DFT results

KV4O10 [Cmcm] | HSE06 | sizes of the largest moments within atomic spheres (V) 0.31 μB
Fe4O5F3 [P1] | HSE06 | sizes of the largest moments within atomic spheres (Fe) 3.97 μB | sizes of the largest moments within atomic spheres (O) 0.16 μB | sizes of the largest moments within atomic spheres (F) 0.11 μB
Co2FeF6 [C2/m] | HSE06 | sizes of the largest moments within atomic spheres (Fe) 3.48 μB | sizes of the largest moments within atomic spheres (Co) 2.65 μB
Cs2BaV3F12 [C2/m] | HSE06 | sizes of the largest moments within atomic spheres (V) 1.90 μB